Within DFT-PBEsol, BaCo2F6 [P-31m, trigonal] (uniaxially strained by +1.6% along [11-20]) is found to have a lowest zone-center optical phonon frequency (negative if imaginary) of 73.40 cm-1. TaMoZn4 [F-43m] was studied in SevenNet-0 (machine-learned potential), where its volume equals 14.6 Å3/atom. Within DFT-r2SCAN, Pd2AlSn3 [Pn-3m, cubic] is found to have a shear modulus (VRH average) of 27.14 GPa, a Hill Young's modulus E_H of 74.46 GPa, a highest phonon frequency at q = 0 for the cell used in the calculation of 190.1 cm-1, a ν_H of 0.372, a longitudinal wave speed c_L in a polycrystal of 4.139 km s⁻¹ and a transverse acoustic velocity v_T in polycrystalline form of 1.870 km s⁻¹. Pb2CoZnO2Se2 [P3m1, trigonal] was studied in HISS (remark: not the ground state), where its elastic constant C33 equals 91.72 GPa, its elastic constant C44 equals 26.78 GPa, its maximum local spin moment equals 2.523 μB, its ν_H equals 0.332, its longitudinal wave speed c_L in a polycrystal equals 3.724 km s⁻¹ and its transverse acoustic velocity v_T in polycrystalline form equals 1.867 km s⁻¹. ZnCdAl2Ga2O8 [C2/m, monoclinic] was studied in MACE-MPA-0 (machine-learned potential), where its transverse acoustic velocity v_T in polycrystalline form equals 3.719 km s⁻¹ and its θ_D from the mean sound velocity equals 559.8 K. Within vdW-DF, SrRuZn [P-6m2, hexagonal] is found to have an electronic density of states near the Fermi level (within about 0.2 eV) of 0.889 states/eV per atom and a mean magnitude of the group velocity on the Fermi surface of 3.161 10⁵ m/s. Within PET-OMat-S (machine-learned potential), Sn4S7Te [R3m, rhombohedral] is found to have a ΔE_f of -0.33 eV/atom. Within SevenNet-l3i5 (machine-learned potential), HfNb2Ni6Ga3 [Immm, orthorhombic] is found to have a ΔE_f of -0.43 eV/atom.